Simulation summary

MoSSe, 2D sheet, uniaxially strained in-plane by +1.6%, normal to a shortest lattice vector; PBE (remark: doubtful); electron affinity: 4.57 eV
tetragonal magnesium tin oxide MgSnO₂ (No. 129); PBE+D3(BJ); lattice constant a: 3.879 Å; lattice constant c: 7.684 Å; density: 5.028 g/cm³; mean distance to the nearest neighbour: 2.061 Å